First-principles data

Calculations on Ti₃Se in Cmcm, orthorhombic with HSE06 (remark: doubtful: it includes the strain energy of another functional's geometry) yield a heat of formation of -0.72 eV/atom. With PBEsol, we obtain for CaCoMnGe₂ in I-4m2, tetragonal a magnetic moment per atom of 0.47 Bohr magnetons per atom. With PET-OMAD-S (machine-learned potential), we obtain for a (010)-oriented BaCaCdAsBi surface in Cmc2₁, orthorhombic (slab thickness = 9.3 Å) a surface formation energy of 0.43 J/m^2. Calculations on MnPt5 in Cmmm with PBEsol yield a density of states N(E) averaged over approximately EF ± 0.2 eV of 1.057 states/eV per atom, a spin polarisation in the vicinity of the Fermi level of 22.37 %, a VRH shear modulus G of 91.61 GPa, a Young's modulus (Voigt–Reuss–Hill average) of 245.7 GPa, a largest single-site spin moment (m_max) of 3.727 μ_B and a Voigt-Reuss-Hill Poisson ratio ν_VRH of 0.341. With vdW-DF3-opt2, we obtain for the (100) surface of V3W2Mo3 in Immm (4.6 Å film) (remark: doubtful: it includes the strain energy of another functional's geometry) a surface formation energy of 3.64 J/m^2. Calculations on IrRh2Co3Ni2 in C2/m with PBEsol yield a magnetic moment per atom of 0.85 Bohr magnetons per atom. With PBEsol, we obtain for a neutral Sc antisite on the Se site (Sc(Se)) (site 1 of 3) in Sc₅TeSe₅ in P-1, triclinic (calculated in a cell of 33 atoms) a density of states N(E) averaged over approximately EF ± 0.4 eV of 0.564 states/eV per atom. Calculations on the (100) surface of BaBiS2F in P4/nmm (4.2 Å film) with r2SCAN yield a surface formation energy of 0.32 J/m^2. Calculations on Pd₅Ag₂Au₂Sn₃ in Imm2, orthorhombic with PBEsol yield a ΘD (elastic) of 192.4 K. Calculations on Zr substituting for Ti in TiWRu3Co3 in P-4m2 (1 in 4) with HISS yield a density of states N(E) averaged over approximately EF ± 0.4 eV of 0.592 states/eV per atom. Calculations on Bi on the Fe site (Bi(Fe)) in Ba₂FeWO₆ double perovskite in Fm-3m, cubic (on 1 of 4 sublattice sites) with optB86b-vdW (remark: doubtful: it includes the strain energy of another functional's geometry) yield a substitutional energy of 2.69 eV. With PBEsol, we obtain for a (110)-oriented Fe₃PtNi₂ surface in P4/mmm, tetragonal (slab thickness = 5.5 Å) a surface formation energy of 2.57 J/m^2.